Computed values

formula & symmetry & system & theory & remark & result \\
\hline
gaseous CO(OH)2 & - & name: carbonic acid & G0W0@ωB97X-D3(BJ)//ωB97X-D3(BJ) & not checked against measurements & E$_B$ of occupied level 9 (numbered from the HOMO, degenerate levels grouped) 22.9 eV; E$_B$ of occupied level 10 (numbered from the HOMO, degenerate levels grouped) 32.1 eV; E$_B$ of occupied level 11 (numbered from the HOMO, degenerate levels grouped) 33.5 eV; E$_B$ of occupied level 12 (numbered from the HOMO, degenerate levels grouped) 35.9 eV \\
CdTe & - & Na on the Cd site neighboring In on the Cd site, charge 0, atom: Na with 4 Te at 2.94 to 2.98 Å, part of the defect & HSE06 ΔSCF on r2SCAN geometries & such values missed their lab check, which had only other elements & ΔE$_B$(Na 1s) relative to Na_Cd (q = -1) 0.32 eV \\
indium gallium oxide (amorphous, 1 In per 2 Ga) & - & Ga atom (neighbours O at 1.89, 1.91, 1.92, 1.98 and 1.99 Å; nearest metal Ga at 2.94 Å), defect-free, quenched sample 6 & LAK ΔSCF on r2SCAN geometries & not checked against measurements; a learned potential made the glass & ΔE$_B$(Ga 2p) with respect to the pristine-film Ga average -0.53 eV \\
diamond-cubic Ge & Fd-3m & As on Ge's site next to C on Ge's site, net spin 1 μB at charge 0 and 0 μB at charge -1 & DD-r2SCAN & the pair isn't bound at some charges; from an extrapolated curve; such barriers missed their lab check, and real ones can be far lower & electron capture barrier E$_b$ (classical, CCD, initial charge state q = 0) 0.00 eV; height of the crossing point above the initial-state minimum in the configuration coordinate diagram, hole capture at q = -1 0.43 eV \\
HfZrO4 & Pc & C on O's site next to Ti on Hf's site, polar orthorhombic phase, Hf and Zr in alternate (001) planes, charge -1, spin 1/2, on the O site with 2 Hf and 1 Zr at a mean 2.11 Å, about C1 symmetry, nucleus: C with 1 Ti at 1.90 Å, 1 Hf at 2.25 Å and 1 Zr at 2.27 Å, part of the defect and with the most spin & r2SCAN on HSE06 geometries & this charge is never the stable one & spin-up minus spin-down electron count in the atom's Voronoi cell 0.668 electrons \\
clean (110) surface of GaAs & - & Cl atom (bonded to Ga of the surface) of the adsorbed product of the step TiCl4 → TiCl3* + Cl*, coverage 0.74 per nm² & r2SCAN on r2SCAN+rVV10 geometries & the product may have lower forms & ground-state Bader charge of Cl -0.61 e; Cl Bader charge (core-hole state, incl. hole charge) 0.06 e; Bader electrons gained by the adsorbate upon core-hole creation (overestimates the charge transfer) 0.25 \\
amorphous In-Ga-Zn-O (In:Ga:Zn = 3:2:1) & - & 24 Ga atoms, defect-free, quenched sample 6 & r2SCAN with semicore states & such values missed their lab check; a learned potential made the glass & absolute gallium-71 quadrupolar coupling C_Q averaged over all gallium atoms 17.4 MHz; average magnitude of C_Q(⁷¹Ga) for the 18 Ga atoms bonded to 4 O 17.4 MHz; average magnitude of C_Q(⁷¹Ga) for the 5 Ga atoms bonded to 5 O 15.4 MHz \\
glassy Hf$_2$Si$_2$O$_5$N$_2$ & - & reaction Si-O + HBr → Si-Br + H-O of one molecule with one Si-O bond, at one 1.61 Å bond picked for a low transition state, with the attacked Si bonded to 3 O and 1 N, and the leaving O to 2 Si at an angle of 176° to the bond & r2SCAN+rVV10 & a learned potential made the glass; the attacked bond doesn't fully break & change in zero-point energy from the isolated gas molecule and empty glass to the transition state 0.00 eV \\
MgO & - & Os on the Mg site, charge -1, spin 1/2, about D4h symmetry, nucleus: Mg with 6 O at 1.90 to 2.13 Å, 4.33 Å from the atom with the most spin, mean of 2 alike & HSE06 & the isotropic part lacks core polarization & principal value of A(²⁵Mg) with the lowest magnitude -9.24 MHz; ²⁵Mg HFC principal component A$_{ii}$ (middle in magnitude) -9.24 MHz; largest-magnitude principal value of the ²⁵Mg hyperfine tensor -10.9 MHz \\
ligand-exchange pathway from GeH$_4$ + Al(CH$_3$)$_2$Cl to GeH$_3$Cl + AlH(CH$_3$)$_2$ in the gas phase & - & - & CCSD(T)//ωB97X-D3(BJ) & not checked against measurements; the saddle lies below the separated products; its basis overbinds saddles with such heavy atoms, so the barrier is probably too low & Δ‡H at 298 K (singlet PES, referenced to separated reactants) 105.9 kJ/mol \\
amorphous SiOCN network in which 11% of the atoms are hydrogen (simulation cell Si$_{40}$O$_{40}$N$_{18}$C$_{10}$H$_{14}$) & - & reaction Si-O + H2S → Si-SH + H-O of one molecule with one Si-O bond, mean over 3 typical bonds & PBE0-D3(BJ) on r2SCAN+rVV10 geometries & the same calculation in r2SCAN+rVV10 missed its lab check on reaction energies; the glass is a bond-switching model; at some sites the attacked bond doesn't fully break & net reaction energy E$_{rxn}$ (reference: molecule in vacuum and empty glass matrix, negative values favorable) 1.92 eV \\
indium gallium oxide (amorphous, 1 In per 5 Ga) & - & In atom (bonded to 6 O; 3.68 Å from the defect) at an O vacancy holding one H (charge +1; as H on metal; the missing O was bonded to 3 Ga; nearest metals Ga at 2.0 Å, Ga at 2.1 Å, Ga at 2.2 Å, In at 3.5 Å and In at 3.7 Å) & HSE06 on r2SCAN geometries & such values missed their lab check, which had only other elements; a learned potential made the glass & QCC C_Q for In-115 -229 MHz \\